Computed values

crystal  system  theory  remark  radius of the largest void, to the nearest nucleus (at 24% strain) [Å]  largest lateral slip between neighbouring atoms (at 24% strain) [Å]
the Σ5 (310)[001] symmetric tilt grain boundary in fcc Cu  pulled along its normal at 0 K with the lateral lattice held, 40-site bicrystal 3.6 Å across at its narrowest with boundaries 12 Å apart, 450 eV cutoff, strain counted from the clean bicrystal's length  r²SCAN  not fully relaxed  3.0  2.2